Simulation summary

Crystal & System & Theory & Remark & Result \\
\hline
a-HfO2 with OH coverage of 6.7 nm⁻² & surface O atom (bonded to H and 2 Hf, and to Ta of the adsorbate; 2.4 Å below the adsorbate-free surface's top heavy atom) beside intact adsorbed TaF5, coverage 0.84 per nm² & PBEsol ΔSCF on r2SCAN+rVV10 geometries & its lab check passed, but had no case like this; one small patch, and a learned potential made the glass & binding energy Eb of the oxygen 1s level with respect to the vacuum level of the surface without adsorbates (calibrated to one measured line) 536.91 eV; O 1s chemical shift referenced to the substrate's own O 1s line 2.40 eV \\
α-cristobalite SiO2(101) with 4.9 single silanols per nm² & O atom (in C6H15O6Si; bonded to C and O) of the adsorbed product of the step O-Si(OEt)3* + O3 → O-Si(OEt)2(OCHMe-OOOH)* (earlier: Si(OEt)4 binds at O-H and loses OEt as EtOH), coverage 0.61 per nm² & r2SCAN ΔSCF on r2SCAN+rVV10 geometries & its lab check passed, but had no case like this; the product may have lower forms & binding energy Eb of the oxygen 1s level with respect to the vacuum level of the surface without adsorbates (calibrated to one measured line) 539.50 eV; O 1s chemical shift referenced to the substrate's own O 1s line 1.53 eV; initial-state O 1s chemical shift referenced to the substrate signal 1.96 eV; core-hole screening contribution to the O 1s BE shift relative to the substrate signal -0.43 eV \\